r2SCAN run on orthorhombic Ca3 P4 [Fdd2] finished: mean longitudinal polar phonon = 33 meV
r2SCAN+U+rVV10 run on CdI2-type VCl2 [P-3m1], at 300 K finished: median speed (heat carriers along the best direction) = 2.3 km/s, median lifetime (heat carriers along the best direction) = 10 ps
r2SCAN+rVV10 and r2SCAN run on tetragonal Ba1 Ca2 O1 Sb2 Sr1 [I4mm] finished: largest longitudinal e = 0.94 C/m², largest longitudinal d = 15.3 pC/N, largest shear d = 15.7 pC/N, size of hydrostatic d = 7.4 pC/N, largest longitudinal g = 94.5 mV m/N, largest thickness coupling k2 = 7.6 %
r2SCAN and r2SCAN+rVV10 run on rhombohedral Sb1 Sc1 Se3 [R3m] (remark: signs depend on the cell's orientation) finished: ions' part of the Pockels coefficient (r33) = 10.0 pm/V, ions' part of the Pockels coefficient (r22) = -9.63 pm/V, ions' part of the Pockels coefficient (r51) = -7.09 pm/V, ions' part of the Pockels coefficient (r13) = 0.64 pm/V
r2SCAN + SOC run on hexagonal Ba1 Ge1 O6 Te1 [P-6c2], n-type carriers finished: highest power factor over relaxation time (300 K) = 2.9 ×10¹⁰ W/(m K² s), highest power factor over relaxation time (600 K) = 8.4 ×10¹⁰ W/(m K² s), highest power factor over relaxation time (900 K) = 14 ×10¹⁰ W/(m K² s)
r2SCAN run on cubic SrF2 finished: mean static permittivity = 6.5, mean polar phonon = 48 meV, mean phonon = 27 meV [expt.: static permittivity = 6.6]
r2SCAN + SOC run on half-Heusler ZrRhBi (remark: The undoped crystal's own electrons and holes change the coefficient by 10 μV/K or more up to 10¹⁸ per cm³ at 900 K, and the second set's often at heavier doping and lower temperature too. Those values hang on the gap, and on giving electrons and holes the same relaxation time. HSE06 gives these bands a gap of 1.25 eV) finished: undoped carriers of each sign (600 K) = 7.8e+15 per cm³, undoped carriers of each sign (900 K) = 4.6e+17 per cm³
r2SCAN run on Ag2GeSiS4 [Pmn21] finished: largest clamped film e31f = 0.74 C/m², largest harvesting figure = 2.1 GPa